According to DFT-PBE, BaSrTiRuO6 (P4/mmm) (2 + 2 superlattice) (remark: doubtful: the k-mesh, or the interpolation on it, may be too coarse) has a magnetic moment of 0.1 μB/atom.
According to PW91, CoPdNi (P3m1) has a magnetic moment of 0.9 μB/atom.